Calculated properties

compound, system, theory, remark, result
OH-terminated amorphous Al₂O₃ (7.2 OH nm⁻²), "reaction Mo(CO)6 → Mo(CO)5* + CO at a full inhibitor layer of (dimethylamino)dimethyl(octyl)silane (bound by SiMe2(nOct)(NMe2) + H* → SiC10H23* + C2H7N; 2.7 per nm²), less one molecule per cell,, in-plane cell area 1.11 nm²", HSE06-D3(BJ)//r²SCAN+rVV10, not checked against measurements; one patch of a glass that a learned potential made; the separated products may be too high; the slab has a lower form, reaction energy (from the separated reactants to the separated products) 0.90 eV
"bare cubic TaN(100), distorted", "reaction H2 → H* + H* (on the surface's metal atoms), in-plane cell area 1.54 nm²", rev-vdW-DF2//r²SCAN+rVV10, not checked against measurements; a structure isn't fully relaxed; its electronic state is in doubt; the ideal slab's distortion is peculiar to this cell, reaction energy (from the separated reactants to the adsorbed products) -0.83 eV
RuCl₄* + AlH₃* → AlH₃Cl* + RuCl₃* on RuAl(100) (Al termination), -, RPBE//rev-vdW-DF2, this method puts whole depositions too far uphill; a bond is so stretched that an adsorbate may be little more than its pieces, reaction energy (each species adsorbed separately) -0.78 eV
clean Mo(110) surface, "reaction MoOCl4 → MoOCl3* + Cl* at a full inhibitor layer of aniline (bound by aniline → C6H6N* + ½ H2; 2.6 per nm²), in-plane cell area 1.54 nm²", r²SCAN+rVV10, "not checked against measurements; the inhibitors move aside, over an unknown barrier", reaction energy (from the separated reactants to the adsorbed products) -1.88 eV